First-principles data

compound; system; functional; remark; n-type SBH (polarization away from the interface) [eV]; electron Schottky barrier height with polarization pointing toward the interface [eV]; hole injection barrier at the electrode from which the polarization points away [eV]; EF − EV at the interface that the polarisation points towards [eV]
a shorted capacitor of wurtzite Al0.67Sc0.33N (0001) between Al(111) electrodes; 8 cation planes thick, ordered alloy with zigzag chains of the rarer cation, fcc Al strained to fit the film, abrupt single-domain model, with 1/3 O added for each outermost cation at its top interface, polarized away from the top interface; r2SCAN+rVV10; "the same calculation in HSE06 missed its lab check; an electrode reconstructed"; 1.91; 1.02; 1.15; 2.04
shorted FeCAP made of (001)-oriented Pca21 Hf0.5Zr0.5O2 and Mo(110) electrodes; 8 cation planes thick, ordered alloy, bcc Mo strained to fit the film, abrupt single-domain model, polarization counted from cubic fluorite, with 1/2 O removed for each outermost cation at its top interface, polarized toward the top interface; PBEsol with a finer k-mesh on r2SCAN+rVV10 geometries; the same calculation in HSE06 missed its lab check; 1.36; 0.79; 2.68; 3.24
a shorted capacitor of tetragonal (P4mm) PbTiO3 (001) between Pt(001) electrodes; 17 cation planes thick, ending in TiO2, at -1% biaxial strain, fcc Pt strained to fit the film, abrupt single-domain model; r2SCAN+rVV10; the same calculation in HSE06 missed its lab check; 1.03; 0.98; 1.03; 1.08
metal-ferroelectric-metal stack of (111)-oriented Pca2_1 Hf0.5Zr0.5O2 and Rh(111) electrodes at zero bias; idealized single-domain stack with sharp interfaces, ordered alloy film of 8 cation planes, its in-plane lattice imposed on cubic close-packed Rh, polarization taken as the change from cubic fluorite; PBEsol with a finer k-mesh on r2SCAN+rVV10 geometries; the same calculation in HSE06 missed its lab check; 1.80; 1.90; 2.22; 2.12
a shorted capacitor of wurtzite GaN (0001) between O-ended RuO2(101) electrodes; 8 cation planes thick, rutile RuO2 strained to fit the film, single domain; LDA on r2SCAN+rVV10 geometries; "the same calculation in HSE06 missed its lab check; the electrode is strained by up to 5.2%; an electrode reconstructed; an interface reacted; in GaN, electron barriers came out too high and hole barriers too low"; 1.39; 0.67; 0.61; 1.33
shorted thin-film capacitor of wurtzite-structured Al0.75Sc0.25N(0001) with N-terminated TaN(111) as top and bottom electrodes; idealized single-domain stack with sharp interfaces, film of 8 cation planes with minority cations ordered in zigzag chains, its in-plane lattice imposed on TaN (NaCl prototype); HSE06 band edges on the r2SCAN+rVV10 line-up; "this method missed its lab check; an electrode reconstructed"; 2.08; 2.54; 3.09; 2.63
a shorted capacitor of polar (Pca21) ZrO2 (001) between RhAl(110) electrodes; 8 cation planes thick, CsCl-type RhAl strained to fit the film, abrupt single-domain model, polarization counted from cubic fluorite; TASK on r2SCAN+rVV10 geometries; the same calculation in HSE06 missed its lab check; 1.93; 2.22; 3.19; 2.90
shorted FeCAP made of (001)-oriented Pca21 Hf0.5Zr0.5O2 and Pd(111) electrodes; idealized single-domain stack with sharp interfaces, ordered alloy film of 8 cation planes, its in-plane lattice imposed on cubic close-packed Pd, polarization taken as the change from cubic fluorite; RPBE on r2SCAN+rVV10 geometries; "the same calculation in HSE06 missed its lab check; the electrode is strained by up to 5.4%"; 2.24; 2.54; 1.92; 1.62
(001)-oriented polar orthorhombic Hf0.5Zr0.5O2 (space group Pca2_1) between short-circuited oxygen-terminated IrO2(100) electrodes; 8 cation planes thick, ordered alloy, rutile IrO2 strained to fit the film, abrupt single-domain model, polarization counted from cubic fluorite; TASK on r2SCAN+rVV10 geometries; "the same calculation in HSE06 missed its lab check; the film became distorted at an interface"; 4.16; 2.27; 1.16; 3.06
wurtzite Ga0.67Sc0.33N(0001) capacitor with Mo-terminated MoN(0001) electrodes under short-circuit boundary conditions; 8 cation planes thick, ordered alloy with zigzag chains of the rarer cation, NiAs-type MoN strained to fit the film, single domain; r2SCAN+rVV10; "the same calculation in HSE06 missed its lab check; an interface reacted"; 1.10; 1.12; 2.35; 2.32
metal-ferroelectric-metal stack of (111)-oriented Pca2_1 Hf0.5Zr0.5O2 and Ir(111) electrodes at zero bias; idealized single-domain stack with sharp interfaces, ordered alloy film of 6 cation planes, its in-plane lattice imposed on cubic close-packed Ir, polarization taken as the change from cubic fluorite; LDA on r2SCAN+rVV10 geometries; the same calculation in HSE06 missed its lab check; 1.78; 1.91; 2.17; 2.04
a shorted capacitor of polar (Pca21) Hf0.5Zr0.5O2 (001) between Ti-ended TiN(111) electrodes; 8 cation planes thick, ordered alloy, at -2% biaxial strain, rock-salt TiN strained to fit the film, abrupt single-domain model, polarization counted from cubic fluorite; spin-polarized r2SCAN+rVV10 on geometries relaxed without spin; the same calculation in HSE06 missed its lab check; 0.99; 0.60; 3.63; 4.03
P4mm BaTiO3(001) slab between two RuO2-terminated SrRuO3(001) electrodes held at the same potential; 9 cation planes thick, ending in BaO, cubic perovskite SrRuO3 strained to fit the film, abrupt single-domain model, polarity named as it started; r2SCAN+rVV10; "the same calculation in HSE06 missed its lab check; the film is so thin that its interfaces distort its middle; the film lost most of its polarization as it relaxed"; 0.72; 0.66; 1.46; 1.52
(0001)-oriented wurtzite AlN between shorted (111)-oriented rhodium electrodes; 8 cation planes in the film, lattice mismatch taken up by straining the fcc rhodium, sharp-interface monodomain model; PBEsol in Quantum ESPRESSO on r2SCAN+rVV10 geometries; the same calculation in HSE06 missed its lab check; 2.84; 2.79; 1.37; 1.42
(001)-oriented polar orthorhombic ZrO2 (space group Pca2_1) between short-circuited vanadium-terminated VN(111) electrodes; abrupt monodomain MFM stack, ferroelectric of 8 cation layers, rs-VN strained to its lattice, P with respect to cubic fluorite; RPBE on r2SCAN+rVV10 geometries; "the same calculation in HSE06 missed its lab check; the electrode is strained by up to 5.0%"; 1.03; 1.24; 2.93; 2.71
ZrO2(001) thin-film capacitor (polar Pca21 phase, NiO2-terminated LaNiO3(001) electrodes, short-circuited); 8 cation planes thick, cubic perovskite LaNiO3 strained to fit the film, abrupt single-domain model, polarization counted from cubic fluorite; HSE06 band edges on the r2SCAN+rVV10 line-up; "this method missed its lab check; the electrode is strained by up to 5.7%; an electrode reconstructed; carriers spilled into the film in r2SCAN+rVV10, so barriers and fields reflect a pinned band edge, not the interface"; 4.85; 4.45; 0.71; 1.10
MFM capacitor of tetragonal (P4mm) KNbO3 (001) with its Co-terminated CoAl(001) top and bottom electrodes shorted; tFE = 17 cation layers, NbO2-terminated, CoAl (CsCl type) strained to the FE lattice, sharp interfaces, single domain; r2SCAN+rVV10; "the same calculation in HSE06 missed its lab check; sensitive to the k-mesh; carriers spilled into the film in r2SCAN+rVV10, so barriers and fields reflect a pinned band edge, not the interface"; 0.48; -0.34; 1.49; 2.32
a shorted capacitor of polar (Pca21) Hf0.5Zr0.5O2 (001) between W(001) electrodes; 8 cation planes thick, ordered alloy, bcc W strained to fit the film, abrupt single-domain model, polarization counted from cubic fluorite; TASK on r2SCAN+rVV10 geometries; "the same calculation in HSE06 missed its lab check; the electrode is strained by up to 5.2%"; 1.72; 1.96; 3.62; 3.38
metal-ferroelectric-metal stack of (111)-oriented Pca2_1 HfO2 and Al(111) electrodes at zero bias; single-domain slab with 6 cation planes, fcc aluminum strained to fit it, atomically abrupt interfaces, polarization measured from the cubic fluorite structure; PBEsol on r2SCAN+rVV10 geometries; the same calculation in HSE06 missed its lab check; 1.07; 1.22; 3.31; 3.15
a shorted capacitor of polar (Pca21) Hf0.5Zr0.5O2 (111) between Ru(0001) electrodes; 6 cation planes thick, ordered alloy, hcp Ru strained to fit the film, abrupt single-domain model, polarization counted from cubic fluorite, with 1/4 O added for each outermost cation at its top interface, polarized away from the top interface; RPBE on r2SCAN+rVV10 geometries; the same calculation in HSE06 missed its lab check; 1.70; 1.83; 2.42; 2.29
shorted FeCAP made of (001)-oriented Pca21 Hf0.5Zr0.5O2 and Pt(110) electrodes; idealized single-domain stack with sharp interfaces, ordered alloy film of 8 cation planes, its in-plane lattice imposed on cubic close-packed Pt, polarization taken as the change from cubic fluorite; LDA on r2SCAN+rVV10 geometries; "the same calculation in HSE06 missed its lab check; the electrode is strained by up to 5.7%; an electrode reconstructed"; 2.24; 2.69; 1.76; 1.31
a shorted capacitor of tetragonal (P4mm) BaTiO3 (001) between Ag(001) electrodes; 17 cation planes thick, ending in BaO, fcc Ag strained to fit the film, abrupt single-domain model; TASK on r2SCAN+rVV10 geometries; "the same calculation in HSE06 missed its lab check; sensitive to the k-mesh"; 1.48; 0.57; 1.13; 2.03
short-circuited Pt(001)/BaTiO3(001)/Pt(001) capacitor with a tetragonal P4mm film; 17 cation planes thick, ending in TiO2, fcc Pt strained to fit the film, abrupt single-domain model; RPBE on r2SCAN+rVV10 geometries; "the same calculation in HSE06 missed its lab check; carriers spilled into the film in r2SCAN+rVV10, so barriers and fields reflect a pinned band edge, not the interface"; 0.25; -0.28; 1.64; 2.18
a shorted capacitor of tetragonal (P4mm) PbTiO3 (001) between SrO-ended SrVO3(001) electrodes; 17 cation planes thick, ending in TiO2, cubic perovskite SrVO3 strained to fit the film, abrupt single-domain model; PBEsol with a finer k-mesh on r2SCAN+rVV10 geometries; "the same calculation in HSE06 missed its lab check; sensitive to spin; carriers spilled into the film in r2SCAN+rVV10, so barriers and fields reflect a pinned band edge, not the interface"; 0.72; -0.43; 0.90; 2.05
ferroelectric orthorhombic (Pca2_1) ZrO2(001) sandwiched between IrAl(110) electrodes under short-circuit conditions; 8 cation layers, mismatch taken up by straining the CsCl-type IrAl, abrupt interfaces, no domain walls, P = 0 taken at cubic fluorite; r2SCAN+rVV10; "the same calculation in HSE06 missed its lab check; sensitive to the k-mesh"; 1.95; 2.06; 2.47; 2.36
(0001)-oriented wurtzite Al0.67Sc0.33N between shorted (111)-oriented platinum electrodes; 8 cation planes thick, ordered alloy with zigzag chains of the rarer cation, fcc Pt strained to fit the film, abrupt single-domain model, with 1/3 N removed for each outermost cation at its top interface, polarized toward the top interface; PBEsol on r2SCAN+rVV10 geometries; "the same calculation in HSE06 missed its lab check; a band edge may be pinned at the Fermi level"; 1.34; 0.13; 1.11; 2.32
a shorted capacitor of polar (Pca21) Hf0.5Zr0.5O2 (001) between Cu(111) electrodes; 8 cation planes thick, ordered alloy, fcc Cu strained to fit the film, abrupt single-domain model, polarization counted from cubic fluorite; PBEsol with a finer k-mesh on r2SCAN+rVV10 geometries; the same calculation in HSE06 missed its lab check; 1.75; 2.18; 2.30; 1.88
a shorted capacitor of tetragonal (P4mm) KNbO3 (001) between Pt(001) electrodes; 17 cation planes thick, ending in KO, fcc Pt strained to fit the film, abrupt single-domain model; PBEsol on r2SCAN+rVV10 geometries; "the same calculation in HSE06 missed its lab check; a band edge may be pinned at the Fermi level"; 0.99; 0.23; 0.55; 1.31
P4mm PbZr0.5Ti0.5O3(001) slab between two MoO2-terminated SrMoO3(001) electrodes held at the same potential; 17 cation planes thick, ending in PbO, ordered alloy, cubic perovskite SrMoO3 strained to fit the film, abrupt single-domain model; PBEsol with a finer k-mesh on r2SCAN+rVV10 geometries; "the same calculation in HSE06 missed its lab check; sensitive to spin; carriers spilled into the film in r2SCAN+rVV10, so barriers and fields reflect a pinned band edge, not the interface"; 0.64; -0.29; 1.77; 2.70
short-circuited capacitor of tetragonal P4mm KNbO3(001) with VN(001) electrodes; 17 cation planes thick, ending in NbO2, rock-salt VN strained to fit the film, abrupt single-domain model; HSE06 band edges on the r2SCAN+rVV10 line-up; "this method missed its lab check; sensitive to the k-mesh; carriers spilled into the film in r2SCAN+rVV10, so barriers and fields reflect a pinned band edge, not the interface"; -0.11; -0.14; 3.02; 3.05
metal-ferroelectric-metal stack of (001)-oriented Pca2_1 Hf0.5Zr0.5O2 and Ta(001) electrodes at zero bias; single-domain cation-ordered film of 8 cation layers, sharp interfaces, bcc Ta electrodes strained to the film lattice, P relative to cubic fluorite; r2SCAN+rVV10; the same calculation in HSE06 missed its lab check; 1.37; 1.02; 3.23; 3.58
a shorted capacitor of tetragonal (P4mm) KNbO3 (001) between Au(001) electrodes; 17 cation planes thick, ending in KO, fcc Au strained to fit the film, abrupt single-domain model; TASK on r2SCAN+rVV10 geometries; "the same calculation in HSE06 missed its lab check; a band edge is near the Fermi level in r2SCAN+rVV10, so carriers may spill into the film"; 2.23; 1.78; 0.21; 0.66